DFT-r2SCAN run on VNb3S6(10-11) slab in P6_322, no. 182, outermost layer Nb, subsurface S, S, Nb, S, S, Nb, S, S, Nb, S and V finished: work function = 4.02 eV
DFT-r2SCAN run on TiCuF6(010) slab in P-1, no. 2, outermost layer F, subsurface 2 F, from the bulk band edges finished: VBM depth below vacuum = 8.13 eV
PBE0 run on ZnGaInO4 in P2/m, no. 10, defect pair of hafnium at the indium position and gallium on the zinc site, an ordered alloy finished: pair binding energy (positive = bound) for Ga_{Zn} (q = +1) + Hf_{In} (q = +1) ⇌ (Ga_{Zn}-Hf_{In}) (q = +2) = -0.23 eV
DFT-r2SCAN run on Ti3Hf2N4(10-10) slab in P-3m1, no. 164, outermost layer Hf (out of HfTiN), subsurface TiN (out of HfTiN) and TiN2 finished: half the trace of the surface stress tensor (tensile positive) = 0.5 N/m